Task: estimate the r2SCAN result for PbZn7O8 [P3m1] (+1.5% biaxial strain in the (0001) plane).
Answer: strain normal to the (0001) plane -1.405 %

Task: estimate the r2SCAN result for Ni2CoAl5 [Imm2].
Answer: formation energy -0.4 eV/atom